When In-site-doped InAs (F-43m) with 5.6×10²⁰ Ca atoms per cm³ (3.12% of that sublattice) (periodic supercell, dopant charge state q = 0, undoped r2SCAN+rVV10 cell parameters, site point group -43m) is calculated with r2SCAN (remark: not checked against measurements), the average distance from Ca to its nearest neighbors is 2.784 Å, the distance of Ca from the ideal lattice position is 0.00 Å and the mean NN distance d$_{NN}$ of the replaced atom (undoped host) is 2.634 Å.